DFT results

MnPtCuAl, (110) film, about 11 Å thick, with In for the outermost Al
functional: DFT-PBEsol
magnetic moment per atom: 0.97 μB per atom

monoclinic Al5As2GaP4 (space group #8)
functional: DFT-PBEsol
hole effective mass (harmonic mean over directions): 0.271 mₑ

orthorhombic Co7Rh3 (space group #38)
functional: DFT (LDA)
remark: doubtful: it includes the strain energy of another functional's geometry
formation energy from the elements: 0.09 eV/atom

orthorhombic BiInMg (space group #62)
functional: DFT-PBEsol
electronic DOS in a window of about ±0.4 eV centered on the Fermi energy: 0.251 states/eV per atom

orthorhombic Cd5STe5Zn (space group #25), neutral Cd interstitial, simulation box of 24 atoms
functional: DFT (r2SCAN)
displacement d_max of the most displaced host atom: 0.176 Å

trigonal Ba2S3Sr (space group #164)
functional: DFT-PBEsol
average electron effective mass: 0.42 mₑ

tetragonal BGaZr4 (space group #124)
functional: LAK
remark: doubtful: it includes the strain energy of another functional's geometry
formation energy from the elements: -0.38 eV/atom

Ga2PdRu, (110)-oriented film, about 9 Å thick, with tin in place of the outermost gallium
functional: hybrid DFT (HSE06)
workfunction: 4.34 eV

Ba3CaNi (space group R-3m)
functional: hybrid DFT (HSE06)
electronic DOS in a window of about ±0.4 eV centered on the Fermi energy: 0.692 states/eV per atom

rhombohedral InLa3Ru (space group #161), In-site Pb, 1 of 6 replaced
functional: DFT-PBEsol
substitutional energy: -0.32 eV

perovskite CsCaH3 (space group Pm-3m)
functional: HSEsol
VRH Poisson's ratio: 0.175
longitudinal sound velocity vl (polycrystalline): 4.197 km/s
isotropic aggregate VS: 2.635 km/s
Debye temperature (elastic): 324.5 K

orthorhombic CrHfSi(010) surface (space group #62), 6.8 Å slab
functional: hybrid DFT (HSE06)
electronic DOS in a window of about ±0.2 eV centered on the Fermi energy: 0.373 states/eV per atom

tetragonal Al4Co2CuRu(100) surface (space group #139), 5.9 Å slab
functional: DFT-PBEsol
magnetic moment per atom: 0.12 μB per atom

tetragonal Ag5Pt3(110) surface (space group #123), 5.9 Å slab
functional: DFT-PBEsol
surface formation energy: 1.55 J/m²

tetragonal Cr5Rh(110) surface (space group #123), 8.0 Å slab
functional: DFT-PBEsol
remark: doubtful
average distance from each atom to its closest neighbor: 2.393 Å
film thickness (nucleus to nucleus): 5.948 Å
shortest interatomic distance d_min: 2.334 Å

rhombohedral Pd4Rh (space group #166), neutral N interstitial, simulation box of 35 atoms
functional: DFT (r2SCAN)
displacement d_max of the most displaced host atom: 0.106 Å